Computed values

DFT-PBEsol predicts that Cr1 Ni9 W2 (P$\bar{3}$m1) has an energy of mixing from CrNi3 and WNi3 in the Pm-3m structure of -44.84 meV/atom, a Poisson's ratio (Hill average) of 0.328, a longitudinal speed of sound in a polycrystal of 5.671 km/s, a transverse speed of sound in a polycrystal of 2.867 km/s and an elastic Debye temperature of 425.1 K.